SiHCl3* → SiCl3* + H* on Co/Si-terminated CoSi(100) with 1.9 (EtCp) per nm² already adsorbed, A = 1.56 nm²; optB88-vdW//rev-vdW-DF2 (remark: the same calculation in rev-vdW-DF2 missed its lab check on clean surfaces' barriers; it binds differently on the clean surface; the clean surface's cell may differ in width; the clean surface's value is doubtful); energy of the transition state less that on the clean surface, both relative to the gas: 0.85 eV
trigonal Al3Pt2 (P-3m1, no. 164), free-standing 0.81 nm diameter [0001] nanowire, longitudinal transport at 300 K, one 17-atom Al10Pt7 unit per period; PBEsol + non-self-consistent spin-orbit coupling on rescaled r²SCAN geometries (remark: not checked against measurements); ballistic conductance (Fermi level shifted by -0.2 eV): 3.20 G₀; ballistic conductance (Fermi level shifted by -0.1 eV): 3.06 G₀; ballistic conductance (Fermi level shifted by +0.1 eV): 3.97 G₀; ballistic conductance (Fermi level shifted by +0.2 eV): 4.15 G₀
monoclinic HfO2 (P21/c), N on O's site, threefold O site, charge +4, 1 unpaired electron, N relaxed off the site, like an interstitial beside a vacancy, no free-carrier scattering, 1e20 defects/cm³, averaged over directions; HSE06 (partly with r²SCAN force constants) + T-matrix and Boltzmann transport (remark: the same calculation in r2SCAN missed its lab check on dopants that give free carriers; the defect's scattering is probably a little low; leaves out scattering by the defect's spin or reorientation; the host's anharmonic force constants fit less well than usual); reduction of the lattice thermal conductivity at 300 K: 27 %; added thermal resistivity at 300 K: 29 m K/kW
germanium-I, (Bi_Ge–S_Ge) defect complex, at the measured lattice, charge 0, spin 1/2, about Cs symmetry, nucleus: Bi with 3 Ge at 2.69 to 2.72 Å, part of the defect, 3.58 Å from the atom with the most spin; r²SCAN on HSE06 geometries (remark: this charge is never the stable one; sensitive to the k-mesh; the isotropic part lacks core polarization); isotropic ²⁰⁹Bi hyperfine coupling a: 331 MHz; axial ²⁰⁹Bi hyperfine coupling b (A∥ = a + 2b): -11.9 MHz
interface-adjacent O vacancy for o-HfO2(100) on a-SiO2, 2-coordinated site (all Si) in amorphous SiO2, 1.9 Å away from interface 1; HISS (remark: one site in one model; a metastable level in HSE06; the defect moves or rebonds away from this site; not converged with the cell's size; the same calculation in HSE06 missed its lab check); transition level above valence band of orthorhombic HfO2 (+2/+1): 4.80 eV
amorphous In-Ga oxide (In:Ga = 1:5), O atom (bonded to 3 Ga; 3.01 Å from the defect) at an O vacancy (charge 0; the missing O was bonded to 3 Ga; nearest metals Ga at 1.7 Å, Ga at 2.2 Å, Ga at 2.2 Å, Ga at 3.4 Å and Ga at 3.5 Å); HSE06 on r²SCAN geometries (remark: such values missed their lab check; a learned potential made the glass; includes a lasting rearrangement of the glass); quadrupole coupling C_Q of ¹⁷O: 4.84 MHz
one adsorbed Os atom on an Cu(111) substrate; RPBE (remark: the same calculation in r2SCAN+rVV10 missed its lab check on metal adatoms); adsorption energy from the free atom (negative if bound): -3.111 eV
fluorinated wurtzite ZnO (10-10) surface with an F coverage of 11.9 nm⁻², ligand transfer F* + SiF3Cl → Cl* + SiF4, which hands Cl to a top Zn atom (originally bonded to 4 F and 1 O), cell area 1.34 nm²; ωB97M-V//r²SCAN+rVV10 (remark: r2SCAN+rVV10 missed its lab check on barriers; a higher saddle may lie on the way; other bonds change too; the saddle covers only a later part of the step; the saddle may be that of another motion; the surface is metastable, as it has a lower form); activation barrier (from an intermediate): 0.65 eV; transition-state energy (relative to the separated reactants): -0.37 eV
wurtzite aluminum nitride (P6_3mc, no. 186), (B_Al–Ca_Al) defect complex, charge 0, spin 1/2, about Cs symmetry, nucleus: N with 3 Al at 1.91 to 1.92 Å, with the most spin; hybrid DFT (HSE06); net p spin on the atom (in its PAW sphere): 0.514 electrons
the reaction NH3* → NH2* + H* on Al-terminated Ni2Al3(10-11); r²SCAN+rVV10//rev-vdW-DF2 (remark: not checked against measurements); reaction energy (each species adsorbed separately): -0.99 eV
non-crystalline In–Ga–Zn oxide with [In]:[Ga]:[Zn] = 5:1:6, O atom (bonded to 1 In and 3 Zn; 3.89 Å from the defect) at interstitial H (charge +1; as a hydroxyl; nearest metals Zn at 2.5 Å, Zn at 2.5 Å, Zn at 2.5 Å, Zn at 2.6 Å and Zn at 2.8 Å); HSE06 on r²SCAN geometries (remark: such values missed their lab check; a learned potential made the glass; includes a lasting rearrangement of the glass); quadrupole coupling C_Q of ¹⁷O: -2.56 MHz
cleavage of TiF4* into TiF3* + F* on an Al3Ti(110) slab terminated by Al and pre-covered by 7.1 CH3 per nm², A = 1.4 nm²; harmonic transition-state theory on rev-vdW-DF2 (remark: this method missed its lab check on clean surfaces' barriers; the surface itself rearranges; the layer rearranges into a lower form than its reference; an adsorbed state may be short-lived; the layer has a lower arrangement that the search missed; counts from the reactant's rearranged layer; the top may be too high, as its layer is in a higher form than the reactant's; the search may have missed a lower arrangement of the layer; the layer is metastable; may be too fast, as any rise to the separated fragments isn't counted); log10 of the forward rate constant in s⁻¹ (200 °C): 0.0; log10 of the forward rate constant in s⁻¹ (300 °C): 2.2; log10 of the forward rate constant in s⁻¹ (400 °C): 3.7